DFT results

NbW2MoS8 in Pmm2, -1% biaxial strain in the (010) plane by r2SCAN+rVV10 → D(E) averaged from about 0.4 eV below to about 0.4 eV above E$_F$ 0.219 states/eV per atom
BaMoP2O8 in C2/m, +1.6% biaxial strain in the (001) plane, other dimensions held by r2SCAN+rVV10 (remark: doubtful) → D(E) averaged from about 0.4 eV below to about 0.4 eV above E$_F$ 0.197 states/eV per atom, spin polarisation near the Fermi level 100 %
Ni$_2$GeSi in P2$_1$/c by DFT-r2SCAN → D(E) averaged from about 0.4 eV below to about 0.4 eV above E$_F$ 0.293 states/eV per atom
NiCoFe$_{14}$ in Cmmm, +1% biaxial strain in the (001) plane by DFT-PBE → D(E) averaged from about 0.4 eV below to about 0.4 eV above E$_F$ 0.804 states/eV per atom, spin polarisation near the Fermi level -2.53 %, largest atomic spin magnetic moment 2.560 Bohr magnetons
Al$_2$Nb$_3$Ti$_3$C$_4$ in P3m1 by DFT-PBE → D(E) averaged from about 0.4 eV below to about 0.4 eV above E$_F$ 0.321 states/eV per atom
RhRu$_{11}$ in Amm2, +2.4% biaxial strain in the (010) plane by DFT (LDA) → D(E) averaged from about 0.4 eV below to about 0.4 eV above E$_F$ 0.895 states/eV per atom
ZrHf$_5$N$_6$ in P-6m2, at 8 GPa by AM05 → D(E) averaged from about 0.4 eV below to about 0.4 eV above E$_F$ 0.234 states/eV per atom
W3Mo5N8 in P3m1 by DFT-PBE → D(E) averaged from about 0.4 eV below to about 0.4 eV above E$_F$ 0.387 states/eV per atom
Sn$_2$CuAu in P-31m, +1.2% uniaxial strain along [1-100] by PBE+D3(BJ) → D(E) averaged from about 0.4 eV below to about 0.4 eV above E$_F$ 0.352 states/eV per atom, total energy per atom referenced to zero strain 0.597 meV/atom, applied uniaxial stress (σ > 0 for tension) 0.685 GPa
TaWO4 in P-421m, +1.5% uniaxial strain along [100] by DFT-PBE → D(E) averaged from about 0.4 eV below to about 0.4 eV above E$_F$ 0.365 states/eV per atom
Mo$_2$K$_3$OBr$_{10}$ in I4/mmm by DFT-PBEsol (remark: doubtful) → D(E) averaged from about 0.4 eV below to about 0.4 eV above E$_F$ 0.296 states/eV per atom, spin polarisation near the Fermi level 70.88 %
Si$_5$C$_7$ in Cm, -1% biaxial strain in the (010) plane by DFT (LDA) → D(E) averaged from about 0.4 eV below to about 0.4 eV above E$_F$ 0.092 states/eV per atom